SevenNet-0 (machine-learned potential) predicts that CoRhScSi2 (F222) has a ΔH_f of -0.93 eV/atom.
MS2 gives As5P3 (P1) (P1 order with 75% unlike pairs) (remark: doubtful: it includes the strain energy of another functional's geometry) a ΔH_f of 0.05 eV/atom.
MACE-MPA-0 (machine-learned potential) predicts that AlGa2As3 (Cmc2_1) (Cmc21 order with 33% unlike pairs) has a ΔH_f of -0.40 eV/atom.
HSE gives In2Zn2MgSr (P-3m1) a ΔH_f of -0.25 eV/atom.